First-principles data

crystal  space group  system  theory  strain normal to the (010) plane [%]
AgCu2O4  Imma, no. 74  (010) plane strained biaxially by -0.5%  r2SCAN  0.289